[HSE06] KCuO in No. 63 (remark: doubtful): hole effective mass mh* harmonically averaged over directions = 0.999 m_0
[LDA] NiCoO2 in No. 166: ΔEf = -1.1 eV/atom
[r2SCAN] TiMo2Ga in No. 123: crystal density = 8.387 g/cc, mean nearest-neighbour (NN) spacing = 2.680 Å, a-axis lattice constant = 3.791 Å, lattice parameter c = 4.264 Å, avg. NN distance at the Mo site (12 neighbors) = 2.795 Å
[r2SCAN] NbSi3C4 in No. 8: ΔEf = 0.0 eV/atom
[r2SCAN] Hf4RhIn in P4/mmm, +2.4% biaxial strain in the (001) plane, other dimensions held: mean nearest-neighbour (NN) spacing = 2.998 Å, d_min(Hf–first shell) = 2.868 Å, longest Hf–neighbour distance in the first coordination sphere = 3.330 Å
[Stillinger-Weber (force field)] Cd3HgTe4 in R3m: lowest optical phonon frequency at Γ (imaginary shown as negative) = 31.55 cm-1
[MACE-MPA-0 (machine-learned potential)] BaZrCo2 in P4/mmm: VRH shear modulus G = 33.15 GPa, Young's modulus E in the Hill approximation = 85.65 GPa, second-order elastic constant C11 = 127.4 GPa, second-order elastic constant C12 = 23.81 GPa, second-order elastic constant C13 = 45.12 GPa, second-order elastic constant C33 = 139.0 GPa
[r2SCAN] GaAlB2Sb4 in No. 25: ΔEf = 0.2 eV/atom
[r2SCAN] Cs2TeCl4I2 in No. 139, at 4.5 GPa: lowest optical phonon frequency at Γ (imaginary shown as negative) = 32.55 cm-1, average high-frequency dielectric constant = 5.056, polarization-averaged long-wavelength refractive index = 2.249
[r2SCAN] lutetium(III) selenide in No. 11 (remark: doubtful): average high-frequency dielectric constant = 7.690, polarization-averaged long-wavelength refractive index = 2.773
[PET-OMAD-S (machine-learned potential)] ZrSnS2Se2 in No. 44: atomic volume = 24 Å^3/atom
[r2SCAN] TiCu5Sb in No. 123: DOS near EF (about ±0.2 eV) = 0.677 states/eV per atom